DFT results

[HSE06] Pb2SnS3 (lead tin sulfide) (Pmmn), (100) surface, film thickness 12.4 Å: theoretical VBM–CBM gap = 1.3 eV
[r2SCAN] famatinite-type Ga3InP4, P_Ga[0] center (site 1 of 2), simulation box of 32 atoms (remark: doubtful): net spin magnetization integrated over the cell = 0.216 Bohr magnetons, maximum site-projected spin moment = 0.031 Bohr magnetons
[r2SCAN] Cs2ZrSe3 (Cmcm), neutral O interstitial, 24-atom cell, from the pure elements: formation enthalpy = -1.2 eV
[PBEsol] RuCo4Ni2 intermetallic (I4mm): electronic DOS in a window of about ±0.4 eV centered on the Fermi energy = 1.307 states/eV per atom, near-E_F spin polarization = -39.80 %, maximum site-projected spin moment = 1.712 Bohr magnetons
[r2SCAN] Co7Pd2Ni5 intermetallic (P3m1), Au_Pd center (next to 6 Ni and 6 Pd), doped with 16.7% gold: unit-cell parameter a = 2.542 Å, c-axis lattice parameter = 28.67 Å, mean dopant-site bond length (CN = 12) = 2.627 Å, relative variation of the volume per atom = 0.665 %
[r2SCAN] delafossite ScCuO2 (R-3m), Ti substituting for Sc, 1 in 13: net spin magnetization integrated over the cell = 1 Bohr magnetons
[r2SCAN] Na3B20 (sodium boride) (P2/m), F_B center (site 2 of 6), on 1 of 40 sublattice sites: electronic DOS in a window of about ±0.4 eV centered on the Fermi energy = 0.080 states/eV per atom
[LDA] TiWMn4 intermetallic (F-43m): electronic DOS in a window of about ±0.4 eV centered on the Fermi energy = 1.463 states/eV per atom